RuRh in P-3m1 (+3% uniaxial strain along [11-20]) was studied in MACE-MPA-0 (machine-learned potential), where its energy relative to the unstrained cell equals 16.68 meV/atom and its uniaxial stress, positive in tension equals 12.02 GPa.

Co13Ti3 in P-6m2 (at a pressure of 16 GPa) was studied in SOGGA, where its calculated band gap equals 0.00 eV.

C2Fe2La in I4/mmm was studied in r2SCAN meta-GGA, where its elastic constant C33 equals 236.5 GPa, its elastic constant C44 equals 58.10 GPa, its Poisson's ratio (Hill average) equals 0.281, its longitudinal speed of sound in a polycrystal equals 6.104 km/s, its transverse speed of sound in a polycrystal equals 3.368 km/s and its elastic Debye temperature equals 483.9 K.

NiSi2V2Zr in R-3m was studied in SevenNet-l3i5 (machine-learned potential) (remark: doubtful: it relaxed to a cell whose proportions differ from the given one's by over 8%), where its formation energy equals -0.12 eV per atom.

Within HSE06 hybrid DFT, Ag4Ca2Cd3Mg in P-4m2 is found to have a density of states within about 0.2 eV of the Fermi level of 0.355 states/eV per atom.

Within optPBE-vdW, TiBi2RuO6 in R3 (remark: doubtful) is found to have a hole mass (harmonic mean over directions) of 2.046 m_e.

Within HSE06 hybrid DFT, CoPtNi3Al3 in Amm2 (+0.5% biaxial strain in the (010) plane) is found to have a calculated band gap of 0.00 eV.

Within rev-vdW-DF2, Hf2S4Se2Sn in P3m1 (+0.75% biaxial strain parallel to (0001)) is found to have a volume of 23.7 Å³ per atom.